Within RPBE//rev-vdW-DF2, an adlayer of chd on Ru(10-15) (1.69 nm² cell, chd: 1,3-cyclohexadiene) (remark: not checked against measurements; a forced packing, past saturation) is found to have a mean energy of adsorption per adsorbed species at 3.5 nm⁻² (more negative = stronger binding, zero = unbound) of 0.08 eV.